Calculations on monoclinic Pt$_3$Ag$_2$Cu$_2$ (space group C2/m) with PET-OMAD-S (machine-learned potential) yield a volume of 14.4 Å³ per atom.